First-principles data

We ran r2SCAN+rVV10 on brookite TiO2 with 3 Ce for Ti in 8 formula units (one quasi-random cell, stress-free) (remark: this method missed its lab check; the brookite cell is partly reconstructed; these methods wrongly put other TiO2 phases below rutile; the brookite cell's phonons weren't tested) and found that its ΔE<sub>tot</sub> w.r.t. the rutile-type phase is -206.7 meV per formula unit.
When B-doped anatase TiO<sub>2</sub> with 2 B substituting for Ti and 1 oxygen vacancy per 16 formula units (lowest in energy of the arrangements tried, cell shape and volume relaxed) is calculated with r2SCAN+rVV10 (remark: this method missed its lab check; these methods wrongly put other TiO2 phases below rutile), the ΔE<sub>tot</sub> w.r.t. the rutile-type phase is 39.1 meV per formula unit.
We ran LDA on α-PbO2-type TiO2 with 2 Gd for Ti and 1 O vacancy in 8 formula units (lowest arrangement found, stress-free) (remark: the same calculation in r2SCAN+rVV10 missed its lab check; the α-PbO2-type cell is probably only metastable; the α-PbO2-type cell is partly reconstructed; these methods wrongly put other TiO2 phases below rutile; the α-PbO2-type cell's phonons weren't tested) and found that its ΔE<sub>tot</sub> w.r.t. the rutile-type phase is -159.8 meV per formula unit.
When baddeleyite-type TiO2 with 5 Zr for Ti in 8 formula units (single SQS, relaxed to zero stress) is calculated with LDA (remark: not checked against measurements; these methods wrongly put other TiO2 phases below rutile; the baddeleyite-type cell's phonons weren't tested), the ΔE<sub>tot</sub> w.r.t. the rutile-type phase is -165.4 meV per formula unit.
When brookite-type TiO<sub>2</sub> in which silicon replaces 3 of the titanium atoms in 8 formula units (single SQS, relaxed to zero stress) is calculated with LDA (remark: the same calculation in r2SCAN+rVV10 missed its lab check; these methods wrongly put other TiO2 phases below rutile; the brookite cell's phonons weren't tested), the ΔE<sub>tot</sub> w.r.t. the rutile-type phase is -3.6 meV per formula unit.
We ran PBEsol on TiO<sub>2</sub>:Mg (anatase, 1 Mg_Ti and 1 Mg_int in 8 formula units) (lowest in energy of the arrangements tried, cell shape and volume relaxed) (remark: the same calculation in r2SCAN+rVV10 missed its lab check; these methods wrongly put other TiO2 phases below rutile) and found that its ΔE<sub>tot</sub> w.r.t. the rutile-type phase is -42.1 meV per formula unit.
When an α-PbO<sub>2</sub>-type TiO<sub>2</sub> supercell of 8 formula units with 4 Ti replaced by Al and another 4 by Ta (lowest in energy of the arrangements tried, cell shape and volume relaxed) is calculated with PBEsol (remark: the same calculation in r2SCAN+rVV10 missed its lab check; these methods wrongly put other TiO2 phases below rutile; the α-PbO2-type cell's phonons weren't tested), the ΔE<sub>tot</sub> w.r.t. the rutile-type phase is -88.1 meV per formula unit.
We ran LDA on TiO<sub>2</sub> in the anatase structure with Ti-site substitution of 1 Te per 8 f.u. (fully relaxed) (remark: the same calculation in r2SCAN+rVV10 missed its lab check; these methods wrongly put other TiO2 phases below rutile) and found that its ΔE<sub>tot</sub> w.r.t. the rutile-type phase is 13.0 meV per formula unit.